Calculated properties

* Zn₂SiTe₄ [I-42m, tetragonal]: DFT (r2SCAN) (remark: no self-trapped carrier was found) hole self-trapping energy 0.00 eV
* Ba3Ga3SbSi2O14 [P321]: DFT (r2SCAN) hole self-trapping energy 0.88 eV, depth of the self-trapped hole's level 2.20 eV, depth of the level of a hole self-trapped on O 2.20 eV
* barium zinc oxide BaZn₂O₃ [Cmc2₁, orthorhombic]: DFT (r2SCAN) hole self-trapping energy 0.058 eV, depth of the self-trapped hole's level 0.87 eV
* Ga2Si2O7 [C2/m]: DFT (r2SCAN) hole self-trapping energy 1.28 eV, depth of the self-trapped hole's level 3.16 eV, depth of the level of a hole self-trapped on O 3.16 eV
* HfO2 [P42/nmc]: DFT (r2SCAN) hole self-trapping energy 0.573 eV, depth of the self-trapped hole's level 2.05 eV
* orthorhombic ZnSiN2 [Pna21]: r2SCAN+rVV10 (remark: no self-trapped carrier was found) hole self-trapping energy 0.00 eV
* wurtzite-stannite Cu2CdGeS4 [Pmn21]: DFT (r2SCAN) (remark: no self-trapped carrier was found) hole self-trapping energy 0.00 eV
* zirconium tin oxide ZrSn₂O₆ [Pbcn, orthorhombic]: DFT (r2SCAN) hole self-trapping energy 0.694 eV, depth of the self-trapped hole's level 1.92 eV
* tristrontium aluminate [P1, triclinic]: DFT (r2SCAN) hole self-trapping energy 1.14 eV, depth of the self-trapped hole's level 2.65 eV
* boron monoselenide [R-3m, rhombohedral]: r2SCAN+rVV10 (remark: no self-trapped carrier was found) hole self-trapping energy 0.00 eV
* lithium calcium hafnium fluoride Li₂CaHfF₈ [I-4, tetragonal]: DFT (r2SCAN) hole self-trapping energy 1.96 eV, depth of the self-trapped hole's level 5.35 eV
* magnesium zinc sulfide MgZn₄S₅ [P3m1, trigonal]: DFT (r2SCAN) (remark: no self-trapped carrier was found) hole self-trapping energy 0.00 eV
* Bi₄O₄Se₃ [Amm2, orthorhombic]: DFT (r2SCAN) (remark: no self-trapped carrier was found) hole self-trapping energy 0.00 eV
* hafnium tin oxide Hf₃SnO₈ [P1, triclinic]: DFT (r2SCAN) hole self-trapping energy 0.62 eV, depth of the self-trapped hole's level 1.73 eV
* wurtz-stannite Cu₂HgSiS₄: DFT (r2SCAN) (remark: no self-trapped carrier was found) hole self-trapping energy 0.00 eV
* MgSbF₅ [C2/c, monoclinic]: r2SCAN+rVV10 hole self-trapping energy 1.558 eV, depth of the self-trapped hole's level 3.57 eV